Calculated properties

Compound & Space group & Case & Theory & Remark & Substitutional energy [eV] \\
\hline
Ge3Si3N8 & P-6 & In replacing Ge, substitution level 1/6 & MACE-MPA-0+D3(BJ) (machine-learned potential) & - & 2.63 \\
Ga2ScN3 & P63mc & C replacing N (next to 3 Ga and 1 Sc), substitution level 1/24 & vdW-DF-cx & doubtful: it includes the strain energy of another functional's geometry & 3.65 \\
Ag5O6I & R-3c & Hg replacing Ag (9-fold site), substitution level 1/10 & PBE+D4 & doubtful: it includes the strain energy of another functional's geometry & -0.28 \\
Be8Cu2MgCd & P-4m2 & Pd replacing Cu, substitution level 1/8 & DFT (PBE) & doubtful & -1.70 \\
Ca4BiAs & I4mm & P replacing As, substitution level 1/5 & DFT-LDA & doubtful: it includes the strain energy of another functional's geometry & 0.29 \\
Ga3Al3As2Sb4 & P1 & Sn replacing Sb (site 2 of 4), substitution level 1/8 & MACE-MPA-0+D3(BJ) (machine-learned potential) & - & 0.70 \\
Li2Mg & Cmcm & Cd substituting for Mg, 1 in 12 & PBE+D3(BJ) & doubtful: it includes the strain energy of another functional's geometry & -0.57 \\
MoAlB MAB phase & Cmcm & Pb substituting for Al, 1 in 10 & DFT (PBEsol) & - & 3.22 \\
hR3-CaSi2 & - & Ga replacing Si, substitution level 1/32 & LAK & doubtful: it includes the strain energy of another functional's geometry & -0.07 \\
GeSi4C4Sn & P3m1 & N replacing C (site 1 of 4), substitution level 1/12 & PET-OMat-S (machine-learned potential) & - & 0.26 \\
IrPdGe & P4/nmm & Al replacing Ge, substitution level 1/8 & DFT (r2SCAN) & - & -0.58 \\
TaNbMo4P6 & Cm & Sb substituting for P (site 2 of 3), 1 in 12 & r2SCAN+rVV10 & doubtful: it includes the strain energy of another functional's geometry & 2.65 \\
MoRu2Al & Fm-3m & Re replacing Mo, substitution level 1/8 & PET-OMat-S (machine-learned potential) & - & 0.86 \\
Ga4ScAlN6 & Cm & S replacing N (site 2 of 6), substitution level 1/18 & DFT (PBE) & - & 2.65 \\
RuCuAl2 & P4/mmm & Si replacing Al, substitution level 1/16 & PET-OMat-S (machine-learned potential) & - & 0.67 \\
AgTa2Sb3 & P-4m2 & Pt replacing Ag, substitution level 1/4 & DFT (PBE) & doubtful: it includes the strain energy of another functional's geometry & -1.17 \\
Zr3GeO8 & I-42m & vanadium replacing Zr (8-fold site), substitution level 1/6 & DFT (PBEsol) & doubtful & 5.08 \\
YScGaN3 & P3m1 & Pb substituting for Ga, 1 in 4 & DFT (PBEsol) & - & 3.13 \\
CdZn3Se4 & Pmm2 & Br replacing Se (next to 4 Zn), biaxial ε_∥ = +1.2% in (100) ({110} in cubic indices), 1/16 substitution & DFT (PBE) & doubtful & 0.94 \\
Mg4SeTe3 & P-4m2 & P substituting for Se, 1 in 4 & DFT (r2SCAN) & doubtful: it includes the strain energy of another functional's geometry & 2.84 \\
Mg3Zn5O8 & Cm & Ag replacing Zn (site 4 of 4), substitution level 1/10 & PET-OMat-S+D3(BJ) (machine-learned potential) & - & 3.81 \\
Hf3Zr2Sn & Pmm2 & Na replacing Zr (site 3 of 3), substitution level 1/8 & vdW-DF-cx & doubtful: it includes the strain energy of another functional's geometry & 2.15 \\
Pb3S2Se & P-3m1 & As substituting for S, 1 in 8 & PET-MAD-S 1.6 (machine-learned potential) & - & 1.46 \\
sinoite (Si2N2O) & - & Al replacing Si, substitution level 1/12 & DFT (r2SCAN) & - & 1.84 \\
NbSi2C3 & P3m1 & B substituting for C (next to 1 Nb and 3 Si), 1 in 12 & PET-OMat-S (machine-learned potential) & - & 1.18 \\
Al2H3P3O9 & P63/m & F replacing O (2-fold site), substitution level 1/18 & DFT (PBE) & - & 1.96 \\
TiN & I4/mmm & Cl replacing N, 1-in-16 doping, with -1% equibiaxial strain parallel to (001) & SevenNet-l3i5 (machine-learned potential) & - & 4.28 \\
Al2B3P5 & Cm & Ge replacing B (site 3 of 3), substitution level 1/9 & SevenNet-l3i5+D3(BJ) (machine-learned potential) & - & 0.20 \\
TiTaAl6 & Cmmm & Mg substituting for Ti, 1 in 4 & DFT (PBEsol) & - & 2.11 \\
CsAgBr2 & P21/m & Te replacing Br (4-fold site), substitution level 1/16 & DFT (PBEsol) & - & 1.74 \\
In4AlAsSb4 & Cm & Cd replacing In (site 1 of 4), substitution level 1/12 & DFT (r2SCAN) & - & 0.64 \\
LaRu4P12 & Im-3 & Ir substituting for Ru, 1 in 8 & vdW-DF-C09 & doubtful: it includes the strain energy of another functional's geometry & -0.84 \\